{"compound": "Hg2AlBr2Cl3", "space_group": "P21", "method": "r2SCAN+rVV10", "formation enthalpy [eV atom⁻¹]": -1.1}
{"compound": "Mg16O15", "space_group": "Pmmm, No. 47", "method": "r2SCAN meta-GGA", "formation enthalpy [eV atom⁻¹]": -2.7}
{"compound": "ZrGa2", "space_group": "I41/amd, No. 141", "method": "r2SCAN meta-GGA", "formation enthalpy [eV atom⁻¹]": -0.6}
{"compound": "TaNb2O6", "space_group": "P21/c, No. 14", "method": "r2SCAN meta-GGA", "formation enthalpy [eV atom⁻¹]": -2.8}
{"compound": "Ni2InSb", "space_group": "Pmma", "method": "r2SCAN+rVV10", "formation enthalpy [eV atom⁻¹]": -0.2}
{"compound": "Cs2ZrW3O12", "space_group": "P4332, No. 212", "method": "r2SCAN meta-GGA", "formation enthalpy [eV atom⁻¹]": -2.6}
{"compound": "Pb16HgZr15O48", "space_group": "R3, No. 146", "method": "HSE06 hybrid DFT", "formation enthalpy [eV atom⁻¹]": -2.4}
{"compound": "Pd2PtAl6", "space_group": "Immm, No. 71", "method": "r2SCAN meta-GGA", "formation enthalpy [eV atom⁻¹]": -0.7}